Calculated properties

Calculations on Sc2AsP [P4/mmm] with r²SCAN yield a first-neighbor distance r(Sc–As) of 2.70 Å and a first-neighbor distance r(Sc–P) of 2.70 Å.

With HSE, we obtain for Lu11Y5O24 [P1, triclinic] a calculated E_g of 5.42 eV.

Calculations on Y4CuIn [P21/m] with r²SCAN yield a real part of the relative permittivity at 633 nm of -1.8 and an imaginary relative permittivity (2nk) at 633 nm of 17.

With r²SCAN, we obtain for Ba2Zn2Sn [Cmmm, orthorhombic] an Im ε_inter at ħω = 0.5 eV of 41, an Im ε_inter at ħω = 0.75 eV of 35, an Im ε_inter at ħω = 1 eV of 24, an Im ε_inter at ħω = 1.25 eV of 25, an Im ε_inter at ħω = 1.5 eV of 16 and an Im ε_inter at ħω = 2 eV of 9.7.

Calculations on TiFeRuIr [F-43m, cubic] with r²SCAN yield a magnetization M of 1.19 μB/atom.

With r²SCAN, we obtain for CsCl-type LiTl a bulk modulus B of 32 GPa.

Calculations on Zr6MnSi2 [P-62m, hexagonal] with r²SCAN yield an average manganese spin moment with its induced spin polarisation included of 2.18 μ_B.

Calculations on ScNiRuGa [F-43m, cubic] with r²SCAN yield an orbital-resolved DOS at E_F for Sc 3d (eV⁻¹ per Sc atom) of 0.17, an orbital-resolved DOS at E_F for Ni 3d (eV⁻¹ per Ni atom) of 0.26, an orbital-resolved DOS at E_F for Ru 4d (eV⁻¹ per Ru atom) of 0.23, an orbital-resolved DOS at E_F for Ga 4s (eV⁻¹ per Ga atom) of 0.004 and an orbital-resolved DOS at E_F for Ga 4p (eV⁻¹ per Ga atom) of 0.14.

With r²SCAN+rVV10, we obtain for Ca2Mg(NO3)6·12H2O [R-3, rhombohedral] an EFG V_zz (Ca) of -0.76 ×10²¹ V/m², a quadrupole asymmetry parameter for calcium of 0.00, an absolute value of the nuclear quadrupole coupling constant of calcium of 0.745 MHz, a highest Ca NQR frequency of 0.160 MHz, an EFG V_zz (Mg) of 0.73 ×10²¹ V/m² and a quadrupole asymmetry parameter for magnesium of 0.00.

Calculations on BaIr2Ga3 [Cmcm] with r²SCAN yield a density of states at the Fermi level of 0.39 per eV per atom.

Calculations on Sc4ZrZn [P4/mmm, tetragonal] with r²SCAN yield a volume-normalised absorption cross-section of a small spherical particle in water over 400–700 nm of 22 μm²/μm³ and a volume-normalised absorption cross-section of a small spherical particle in water over 700–1350 nm of 6.0 μm²/μm³.

With r²SCAN+rVV10, we obtain for BaSnTe2 [P21/c, monoclinic] a single-crystal elastic constant C46 of -4.0 GPa.

With r²SCAN+rVV10, we obtain for Sc2ZrSb3 [I4/mmm, tetragonal] a volume-normalised absorption cross-section of a small spherical particle in water over 400–700 nm of 13 μm²/μm³ and a volume-normalised absorption cross-section of a small spherical particle in water over 700–1350 nm of 7.1 μm²/μm³.

Calculations on Tb2NpN4 [Pbam, orthorhombic] with r²SCAN yield an enthalpy of formation of -1.75 eV per atom.

Calculations on CsCo2InCl8 [R-3, rhombohedral] with r²SCAN+U+rVV10 yield a m_e* (DOS) of 2.7 m₀, a N_C (300 K) of 1.1e+20 cm^-3, a splitting between the lowest CB and the next like-spin CB of 0.49 eV, a hole effective mass m_h* of 7.8 m₀, a valence-band density-of-states effective mass of 14 m₀ and a N_V (300 K) of 1.3e+21 cm^-3.

Calculations on LuFePoO6 [P-31c, trigonal] with r²SCAN+U yield a V/N of 12.8 Å^3/atom.